DFT results

Formula  System  Theory  Distance from O to its nearest bonded Al neighbour [Å]  Longest O–Al bond length [Å]  Bond length between surface O and adsorbate Hf [Å]
clean α-Al2O3(0001) surface  surface O atom (bonded to 3 Al, and to Hf of the adsorbate; level with the adsorbate-free surface's top heavy atom; one of 3 alike) beside intact adsorbed Hf(NEtMe)4, coverage 0.73 × 10¹⁴ cm⁻²  r2SCAN+rVV10  1.78  1.97  2.38